DFT results

## 3C-SiC, vacancy–N complex (V_{C}–N_{C}), 3C polytype, charge 0, spin 1/2, about Cs symmetry, nucleus: C with 4 Si at 1.87 to 1.89 Å, 1.87 Å from the atom with the most spin, mean of 2 alike
DD-PBE0 on HSE06 geometries results
isotropic ¹³C hyperfine coupling a: 13.1 MHz
axial ¹³C hyperfine coupling b (A∥ = a + 2b): 2.24 MHz
net spin on the atom (in its Voronoi cell): 0.021 electrons